Q: What does HSE06@PBE give for spinel MgGa$_2$O$_4$ (under 3 GPa)?
A: The calculated E$_{gap}$ is 5.16 eV.

Task: estimate the RPBE result for HfZrTi$_2$O$_8$ (No. 21) (remark: doubtful: it includes the strain energy of another functional's geometry).
Answer: formation energy per atom -3.10 eV/atom